Calculated properties

Crystal & Space group & System & Method & N(E) within ~0.2 eV of E$_{F}$ [states/eV per atom] \\
\hline
Ca2Ni2GaSn3 & Cm & at 0.5 GPa & HSE12s & 0.300 \\
intermetallic SnPd$_{4}$In & Cmmm & - & vdW-DF-cx & 0.396 \\